HSE06 ΔSCF on r²SCAN+rVV10 geometries predicts that a surface Zr atom (bonded to 6 O, and to Cl of the adsorbate; 1.3 Å below the adsorbate-free surface's top heavy atom; one of 2 alike) beside intact adsorbed MoOCl4 on pristine monoclinic ZrO2(-111) (adsorbed at an areal density of 0.75/nm²) (remark: its lab check passed, but had no case like this; partly dissociated, with a bond stretched by over 18%; its calibration, in a metal, may not carry over; less sure for a transition metal in a compound) has a BE(Zr 3d5/2) relative to E_vac of the surface prior to adsorption (single-line experimental calibration) of 186.79 eV.